Calculated properties

The B–vacancy complex in copper (Cu) (space group Fm3̄m) (relative to the vacancy-free host, B adjacent to 12 Cu, B₂H₆ as B source and H₂ as by-product) was studied in RPBE on rescaled r2SCAN geometries (remark: not checked against measurements), where its solution energy (without zero-point energy) equals 2.13 eV and its solution energy (with zero-point energy from r2SCAN) equals 1.72 eV. Ru at the Ti position (RuTi) in Ti₂AlC (space group P6₃/mmc) was studied in PBEsol on r2SCAN geometries (remark: not checked against measurements), where its solution energy (against bulk Ru and bulk Ti) equals 1.10 eV. F trapped at a vacancy of N in Ta2N (space group P-31m) (the lowest of the inequivalent N sites, F next to 4 Ta and 2 N, including the vacancy's formation, F taken from HF with release of H2, removed N referred to the pure element) was studied in RPBE on rescaled r2SCAN geometries (remark: not checked against measurements), where its solution energy (without zero-point energy) equals 4.77 eV and its solution energy (with zero-point energy from r2SCAN) equals 4.75 eV. Co on Ta's site in TaC (space group Fm-3m) was studied in PBEsol on r2SCAN geometries (remark: not checked against measurements), where its solution energy (against bulk Co and bulk Ta) equals 3.67 eV. A N interstitial defect (Nᵢ) in rhodium metal (Rh) (space group Fm3̄m) (lowest-energy site, N coordinated by 6 Rh, relative to gas-phase N₂) was studied in r2SCAN+rVV10 on rescaled r2SCAN geometries (remark: the same calculation in r2SCAN missed its lab check on heats of solution), where its solution energy (without zero-point energy) equals 1.66 eV and its solution energy (with zero-point energy from r2SCAN) equals 1.67 eV. Within RPBE on r2SCAN geometries, interstitial Rh in amorphous W₃₆Si₁₄N₅₀ (relaxation started from the biggest holes in the network, averaged over sites) (remark: not checked against measurements; a learned potential made the glass; the glass settled further at some sites) is found to have a solution energy (against bulk Rh) of 0.61 eV. F trapped at a vacancy of N in TiAlN2 (space group I41/amd) (F next to 3 Al and 3 Ti, including the vacancy's formation, F taken from F2 gas, removed N referred to the pure element) was studied in r2SCAN+rVV10 on rescaled r2SCAN geometries (remark: not checked against measurements), where its solution energy (without zero-point energy) equals 0.27 eV and its solution energy (with zero-point energy from r2SCAN) equals 0.29 eV. Within r2SCAN, interstitial Sb in amorphous Zr₆₁Ni₃₉ (relaxation started from the biggest holes in the network, averaged over sites) (remark: not checked against measurements; a learned potential made the glass) is found to have a solution energy (against bulk Sb) of -1.20 eV and a solution energy at the easiest hop's saddle (against bulk Sb) of 0.06 eV. Within PBEsol on r2SCAN geometries, an extra Ir atom in organosilicate glass (SiCOH) with two methyl groups to three Si (charge 0, mean over cells' lowest sites) (remark: not checked against measurements; the glass is a bond-switching model) is found to have a solution energy (against bulk Ir) of 4.26 eV and a solution energy (against a free Ir atom) of -4.12 eV. Interstitial H in Ir (space group Fm-3m) (most stable site, H taken from H2 gas) was studied in RPBE on rescaled r2SCAN geometries, where its solution energy (without zero-point energy) equals 1.12 eV and its solution energy (with zero-point energy from r2SCAN) equals 1.07 eV. Within r2SCAN, Pt on Ti's site in Ti2N (space group P42/mnm) (remark: not checked against measurements) is found to have a solution energy (against bulk Pt and bulk Ti) of 2.84 eV. Within PBEsol on r2SCAN geometries, Pt on Al's site in TiAl3 (space group I4/mmm) (the lowest of the inequivalent sites) (remark: not checked against measurements) is found to have a solution energy (against bulk Pt and bulk Al) of -0.82 eV. Within RPBE on r2SCAN geometries, W at the Si position (WSi) in molybdenum disilicide (MoSi₂) (space group I4/mmm) (rich limits from the elemental reference phases or the onset of spontaneous vacancy formation, neglecting secondary compound phases) (remark: not checked against measurements; may not be converged with the cell's size) is found to have a solution energy (Mo-rich, W from bulk W) of 2.77 eV and a solution energy (Si-rich, W from bulk W) of 3.46 eV. Within PBEsol on r2SCAN geometries, a single Zn impurity atom in densified SiO₂ glass (charge q = +2, EF − E_VBM = Eg/2, mean of the per-cell minimum-energy sites) (remark: not checked against measurements; the glass is a bond-switching model) is found to have a solution energy (against bulk Zn) of 2.46 eV and a solution energy (against a free Zn atom) of 0.88 eV. One Ne atom in organosilica glass (SiCOH) with Si:CH3 = 3:1 (model composition Si₃₀C₁₀O₅₅H₃₀) (most stable site in a single supercell, center 2.57 Å from the nearest unperturbed host atom, shortest guest–host distance d(Ne–H) = 2.65 Å) was studied in r2SCAN on r2SCAN+rVV10 geometries (remark: not checked against measurements; the glass is a bond-switching model), where its solution energy (from the free gas, negative if bound) equals -0.05 eV. interstitial Cu in amorphous La₂Si₂O₇ (charge q = +2, EF − E_VBM = Eg/2, mean of the per-cell minimum-energy sites) was studied in HSE06 on r2SCAN geometries (remark: not checked against measurements; a learned potential made the glass), where its solution energy (against a free Cu atom) equals -2.07 eV.